{"formula": "beta-silicon nitride", "case": "vacant Si site complexed with the O interstitial, charge +3, spin 1/2, about C1 symmetry, nucleus: N with 2 N at 1.35 to 1.36 Å and 1 O at 1.37 Å, part of the defect and with the most spin", "xc": "HSE06", "isotropic ¹⁴N hyperfine coupling a [MHz]": 63.6, "axial ¹⁴N hyperfine coupling b (A∥ = a + 2b) [MHz]": 31.1, "quadrupole coupling eQVzz/h of ¹⁴N [MHz]": -5.67, "field-gradient asymmetry η": 0.29, "net spin on the atom (in its Voronoi cell) [electrons]": 0.467, "net s spin on the atom (in its PAW sphere) [electrons]": 0.027}
{"formula": "w-aluminum nitride", "case": "vacant N site, charge -2, spin 1/2, about Cs symmetry, nucleus: N with 4 Al at 1.86 to 1.95 Å, 3.51 Å from the atom with the most spin, mean of 2 alike", "xc": "PBEsol on HSE06 geometries", "isotropic ¹⁴N hyperfine coupling a [MHz]": 26.0, "axial ¹⁴N hyperfine coupling b (A∥ = a + 2b) [MHz]": 2.26, "quadrupole coupling eQVzz/h of ¹⁴N [MHz]": -0.22, "net spin on the atom (in its Voronoi cell) [electrons]": 0.056}
{"formula": "hexagonal boron nitride", "case": "vacant B site complexed with the H interstitial, at the measured lattice, charge -1, spin 1/2, about C2v symmetry, nucleus: N with 3 B at 1.44 to 1.48 Å, 2.46 Å from the atom with the most spin, mean of 2 alike", "xc": "DD-PBE0 on HSE06 geometries", "isotropic ¹⁴N hyperfine coupling a [MHz]": 8.08, "axial ¹⁴N hyperfine coupling b (A∥ = a + 2b) [MHz]": 1.44, "quadrupole coupling eQVzz/h of ¹⁴N [MHz]": -0.16, "net spin on the atom (in its Voronoi cell) [electrons]": 0.022}
{"formula": "α-gallium nitride", "case": "Cr-on-Ga substitution, charge 0, spin 3/2, about C1 symmetry, nucleus: N with 3 Ga at 1.95 Å and 1 Cr at 1.96 Å, 1.96 Å from the atom with the most spin", "xc": "HSE06", "isotropic ¹⁴N hyperfine coupling a [MHz]": -4.01, "axial ¹⁴N hyperfine coupling b (A∥ = a + 2b) [MHz]": -0.76, "quadrupole coupling eQVzz/h of ¹⁴N [MHz]": -0.32, "field-gradient asymmetry η": 0.55, "net spin on the atom (in its Voronoi cell) [electrons]": -0.002, "net s spin on the atom (in its PAW sphere) [electrons]": -0.005}
{"formula": "sinoite (disilicon dinitride oxide)", "case": "Al-on-Si substitution, charge 0, spin 1/2, about C1 symmetry, nucleus: N with 2 Si at 1.68 to 1.70 Å and 1 Al at 1.81 Å, 2.89 Å from the atom with the most spin", "xc": "PBEsol on HSE06 geometries", "isotropic ¹⁴N hyperfine coupling a [MHz]": 5.62, "axial ¹⁴N hyperfine coupling b (A∥ = a + 2b) [MHz]": 4.64, "quadrupole coupling eQVzz/h of ¹⁴N [MHz]": -0.93, "net spin on the atom (in its Voronoi cell) [electrons]": 0.097}
{"formula": "MgO", "sg": "Fm-3m", "case": "N on O's site next to a vacancy of Mg, charge -2, spin 1/2, about C4v symmetry, nucleus: N with 5 Mg at 2.09 to 2.10 Å, part of the defect and with the most spin", "xc": "PBEsol on HSE06 geometries", "isotropic ¹⁴N hyperfine coupling a [MHz]": 20.1, "axial ¹⁴N hyperfine coupling b (A∥ = a + 2b) [MHz]": 34.6, "quadrupole coupling eQVzz/h of ¹⁴N [MHz]": 6.29, "net spin on the atom (in its Voronoi cell) [electrons]": 0.789}
{"formula": "α-alumina", "case": "N-on-O substitution complexed with a N-on-O substitution, charge +1, spin 1/2, about C1 symmetry, nucleus: N with 1 N at 1.42 Å and 3 Al at 1.93 to 2.05 Å, part of the defect and with the most spin", "xc": "DD-PBE0 on HSE06 geometries", "isotropic ¹⁴N hyperfine coupling a [MHz]": 22.6, "axial ¹⁴N hyperfine coupling b (A∥ = a + 2b) [MHz]": 29.9, "quadrupole coupling eQVzz/h of ¹⁴N [MHz]": -5.25, "net spin on the atom (in its Voronoi cell) [electrons]": 0.570}
{"formula": "α-quartz silica", "case": "B-on-Si substitution complexed with a N-on-O substitution, charge 0, spin 1, about C1 symmetry, nucleus: N with 1 B at 1.63 Å and 1 Si at 1.78 Å, part of the defect and with the most spin", "xc": "PBEsol on HSE06 geometries", "remark": "the ground state is unsure; HSE06, which gave the structure, may spread the hole too far", "isotropic ¹⁴N hyperfine coupling a [MHz]": 18.2, "axial ¹⁴N hyperfine coupling b (A∥ = a + 2b) [MHz]": -19.6, "quadrupole coupling eQVzz/h of ¹⁴N [MHz]": -3.53, "net spin on the atom (in its Voronoi cell) [electrons]": 1.595}
{"formula": "monoclinic HfO2", "sg": "P21/c", "case": "N on O's site next to interstitial H, charge -1, spin 1/2, on the O site with 3 Hf at a mean 2.08 Å, about C1 symmetry, nucleus: N with 1 H at 1.03 Å and 3 Hf at 2.10 to 2.17 Å, part of the defect, 2.15 Å from the atom with the most spin", "xc": "PBEsol on HSE06 geometries", "remark": "this charge is never the stable one", "isotropic ¹⁴N hyperfine coupling a [MHz]": 0.08, "axial ¹⁴N hyperfine coupling b (A∥ = a + 2b) [MHz]": -0.10, "quadrupole coupling eQVzz/h of ¹⁴N [MHz]": 2.53, "net spin on the atom (in its Voronoi cell) [electrons]": 0.005}
{"formula": "4H-SiC", "sg": "P63mc", "case": "interstitial N next to interstitial O, 4H polytype, charge 0, spin 1/2, about Cs symmetry, nucleus: N with 1 C at 1.35 Å and 2 Si at 1.72 to 1.83 Å, part of the defect and with the most spin", "xc": "r2SCAN on HSE06 geometries", "remark": "this charge is never the stable one; in a test radical the isotropic part was over 25% off the all-electron value", "isotropic ¹⁴N hyperfine coupling a [MHz]": 20.1, "axial ¹⁴N hyperfine coupling b (A∥ = a + 2b) [MHz]": 18.5}
{"formula": "cubic diamond (carbon)", "case": "nitrogen-vacancy (NV) center, charge -2, spin 1/2, about Cs symmetry, nucleus: N with 3 C at 1.46 Å, part of the defect, 2.73 Å from the atom with the most spin", "xc": "HSE06", "isotropic ¹⁴N hyperfine coupling a [MHz]": -2.59, "axial ¹⁴N hyperfine coupling b (A∥ = a + 2b) [MHz]": -0.17, "quadrupole coupling eQVzz/h of ¹⁴N [MHz]": -7.44, "field-gradient asymmetry η": 0.01, "net spin on the atom (in its Voronoi cell) [electrons]": 0.005, "net s spin on the atom (in its PAW sphere) [electrons]": -0.001}